CaO2Zn (Pmmn), (001) biaxial strain, ε = +1.2% / rigid-ion Morse (force field) / total energy per atom referenced to zero strain: 2.646 meV atom⁻¹ / ⟨σ∥⟩ (tension positive): 3.022 GPa
Rh8Ru (I4/mmm), (001) biaxial strain, ε = -2% / GFN1-xTB (tight binding) / total energy per atom referenced to zero strain: 11.80 meV atom⁻¹ / ⟨σ∥⟩ (tension positive): -7.083 GPa
ordered In0.4Ga0.6As0.6Sb0.4 (R3m), +1.5% strain along [0001], no Poisson relaxation / PBEsol / total energy per atom referenced to zero strain: 1.959 meV atom⁻¹ / tension-positive uniaxial stress: 1.608 GPa
Ag3Al5 (Cm), +2% equibiaxial strain in (001), other strain components zero / PET-MAD-S 1.6 (machine-learned potential) / total energy per atom referenced to zero strain: 7.887 meV atom⁻¹ / ⟨σ∥⟩ (tension positive): 3.687 GPa
Zr2Hf2PtSe10 (P3m1), +0.75% uniaxial strain along [11-20] / r2SCAN+rVV10 / total energy per atom referenced to zero strain: 0.488 meV atom⁻¹ / tension-positive uniaxial stress: 0.886 GPa
AsS4Sc4 (C2/m), +4.5% strain along [100], no Poisson relaxation / MACE-MPA-0 (machine-learned potential) / total energy per atom referenced to zero strain: 13.12 meV atom⁻¹ / tension-positive uniaxial stress: 4.337 GPa
Li10SiP2Se12 (P42mc), -0.5% uniaxial strain along [100] / PBEsol / total energy per atom referenced to zero strain: 0.046 meV atom⁻¹ / tension-positive uniaxial stress: -0.137 GPa
Al2GaP3 (Cc), [100] axis strained uniaxially by -1% / SevenNet-0 (machine-learned potential) / total energy per atom referenced to zero strain: 0.541 meV atom⁻¹ / tension-positive uniaxial stress: -0.819 GPa
Hf3N6Sc2Y (C2/m), (010) biaxial strain, ε = +1% / PET-OMAD-S (machine-learned potential) / total energy per atom referenced to zero strain: 3.331 meV atom⁻¹ / ⟨σ∥⟩ (tension positive): 4.651 GPa
CO2-III (Cmce), (010) biaxial strain, ε = +1.5% / PET-MAD-S 1.6+D3(BJ) (machine-learned potential) / total energy per atom referenced to zero strain: 0.328 meV atom⁻¹ / ⟨σ∥⟩ (tension positive): 0.225 GPa
BaO5SrY2 (P-1), +1.5% equibiaxial strain in (001), other strain components zero / r2SCAN / total energy per atom referenced to zero strain: 5.153 meV atom⁻¹ / ⟨σ∥⟩ (tension positive): 3.438 GPa
Zn2In2S5 (R3m), -2.25% biaxial strain in the (11-20) plane, other dimensions held / r2SCAN+D3(BJ) / total energy per atom referenced to zero strain: 10.89 meV atom⁻¹ / ⟨σ∥⟩ (tension positive): -3.658 GPa